DFT results

compound  space group  case  theory  work function [eV]
orthorhombic NiSrAs2 (0 0 1) surface  Cmcm  no spin  r2SCAN+rVV10  3.66
tetragonal Ga7AgBa2 (1 1 2) surface  P-4m2  -  r²SCAN  3.45
tetragonal Rh2SrP2 (0 0 1) surface  I4/mmm  -  GGA-PBEsol  1.63
ScPd  Pm-3m  (211) surface  r²SCAN  3.36
cubic SnFeRu2 (3 3 1) surface  Fm-3m  -  r²SCAN  4.36
hexagonal SnHf2 (11-20) surface  P6_3/mmc  -  r2SCAN+rVV10  4.23
rhombohedral Y8CN3 (0001) surface  R-3m  -  r2SCAN+rVV10  4.05
monoclinic GaCo2Fe8 (2 0 1) surface  C2/m  -  r²SCAN  4.11
tetragonal Au4Pd2Sr (1 0 0) surface  I4/mmm  -  r²SCAN  4.59
tetragonal AlCu2Si2 (2 1 0) surface  P4/nmm  -  r²SCAN  4.59
tetragonal In8CoLi2 (1 0 1) surface  P4/mmm  -  r²SCAN  3.96
cubic PtBaSi (2 1 0) surface  P2_13  -  r²SCAN  3.03